Simulation summary

| formula | space group | system | method | result |
|---|---|---|---|---|
| orthorhombic scandium orthoniobate (ScNbO$_4$) | Pmn2$_1$, orthorhombic | (100) surface plane, 5.1 Å thick layer | DFT-PBEsol | electron affinity 3.49 eV |
| NiAs-type PtSn | - | - | MS2 | density of states within about 0.4 eV of the Fermi energy 0.389 states/eV per atom |